First-principles data

compound  functional  remark  result
the gas-phase reaction SiCl3(O2CH) → SiCl3 + O2CH  ωB97M-V//PBE0-D3(BJ)  not checked against measurements  bond strength as the dissociation enthalpy at T = 298 K 495.6 kJ/mol; free energy change ΔG for the reaction at 298 K, 1 bar 442 kJ/mol; free energy change ΔG for the reaction at 500 K, 1 bar 405 kJ/mol; free energy change ΔG for the reaction at 700 K, 1 bar 368 kJ/mol
gas-phase reaction Nb(NtBu)Me3 → Nb(NtBu)Me2 + Me  ωB97M-V//PBE0-D3(BJ)  not checked against measurements  bond strength as the dissociation enthalpy at T = 298 K 305.1 kJ/mol; free energy change ΔG for the reaction at 298 K, 1 bar 257 kJ/mol; free energy change ΔG for the reaction at 500 K, 1 bar 223 kJ/mol; free energy change ΔG for the reaction at 700 K, 1 bar 189 kJ/mol
gas-phase reaction Nb(OH)5 → Nb(OH)4 + OH  CCSD(T)//PBE0-D3(BJ)  not checked against measurements  bond strength as the dissociation enthalpy at T = 298 K 411.4 kJ/mol
gas-phase reaction TeMeBr → TeMe + Br  ωB97M-V//PBE0-D3(BJ) in PySCF  spin-orbit coupling is treated only roughly  bond strength as the dissociation enthalpy at T = 298 K 201.6 kJ/mol